Within HSE06 hybrid DFT, a defect pair of a B dopant on a Ga site and Be in an interstitial position in wurtzite GaN (P6_3mc) (charge +1, spin 1/2, about Cs symmetry, nucleus: Ga with 4 N at 1.94 to 2.04 Å, 3.29 Å from the atom with the most spin) (remark: this charge is never the stable one) is found to have a quadrupole coupling eQVzz/h of ⁶⁹Ga of -14.0 MHz, a field-gradient asymmetry η of 0.85, a net spin on the atom (in its Voronoi cell) of 0.034 electrons, a net s spin on the atom (in its PAW sphere) of 0.016 electrons and a net p spin on the atom (in its PAW sphere) of 0.017 electrons.

A Mo dopant on a Ga site in monoclinic Ga2O3 (charge +1, spin 1, on the Ga site with 6 O at a mean 2.00 Å, about C1 symmetry, nucleus: Ga with 6 O at 1.92 to 2.12 Å, 3.12 Å from the atom with the most spin) was studied in PBEsol on HSE06 geometries, where its quadrupole coupling eQVzz/h of ⁶⁹Ga equals 9.50 MHz and its net spin on the atom (in its Voronoi cell) equals 0.013 electrons.